Computed values

formula; symmetry; functional; result
AgMnIO6; #149; r2SCAN meta-GGA; "hole eff. mass (ab plane) 2.0 m_e; effective hole mass along the crystallographic c axis 0.97 m_e"
Tm2GeI2; R-3m; r2SCAN+rVV10; "hole eff. mass (ab plane) 0.56 m_e; effective hole mass along the crystallographic c axis 9.3 m_e"
Ag2Zn2F7; #2; r2SCAN meta-GGA; "hole mass mh at 15 degrees from [10−1] 2.1 m_e; hole mass mh at 13 degrees from [1−11] 7.0 m_e; hole mass mh at 15 degrees from [110] 20 m_e"
SrZnB2O5; #5; r2SCAN meta-GGA; "mh* (∥ b) 2.1 m_e; hole mass mh at 5 degrees from [10−1] 2.9 m_e; hole mass mh at 22 degrees from [101] 22 m_e"
BaLa2F8; #12; r2SCAN meta-GGA; "effective mass of holes at 5° to the a-axis 0.85 m_e; effective mass of holes at 5° to the ab-plane normal 10 m_e"
InGa2Cl7; #33; r2SCAN+rVV10; "a-axis hole mass mh,a 1.3 m_e; effective hole mass along the crystallographic c axis 2.9 m_e; mh* (∥ b) 3.0 m_e"
RbCuCl4; #15; r2SCAN+rVV10; "mh* (∥ b) 6.0 m_e; effective mass of holes at 2° to the a-axis 10 m_e; effective mass of holes at 2° to the ab-plane normal 17 m_e"
Cs3KTe4; #71; r2SCAN+rVV10; "mh* (∥ b) 1.4 m_e; a-axis hole mass mh,a 3.0 m_e; effective hole mass along the crystallographic c axis 3.2 m_e"
K2MgBeP2; #72; r2SCAN+rVV10; "effective hole mass along the crystallographic c axis 0.54 m_e; a-axis hole mass mh,a 0.60 m_e; mh* (∥ b) 14 m_e"
Cs2UI5Cl; #107; r2SCAN+U; hole eff. mass (ab plane) 5.3 m_e
TbErCu2O4; #164; r2SCAN meta-GGA; "hole eff. mass (ab plane) 2.6 m_e; effective hole mass along the crystallographic c axis 8.9 m_e"
Ba2Sr6MnTi7O24; #35; r2SCAN+U; "a-axis hole mass mh,a 1.8 m_e; mh* (∥ b) 1.8 m_e; effective hole mass along the crystallographic c axis 2.3 m_e"
YAgW2O8; #12; r2SCAN meta-GGA; "valence-band hole effective mass at an angle of 13° to the reciprocal axis a* 1.3 m_e; effective hole mass along a direction tilted 13° from the c axis 7.2 m_e"
La2HgS4; C2/m; r2SCAN+rVV10; "effective mass of holes at 6° to the a-axis 1.4 m_e; mh* (∥ b) 2.4 m_e; effective mass of holes at 6° to the ab-plane normal 4.8 m_e"
Cs3KCdCl6; #167; r2SCAN+rVV10; "hole eff. mass (ab plane) 9.8 m_e; effective hole mass along the crystallographic c axis 13 m_e"
Na2CoCuH6; P-3m1; r2SCAN meta-GGA; "hole eff. mass (ab plane) 2.7 m_e; effective hole mass along the crystallographic c axis 0.74 m_e"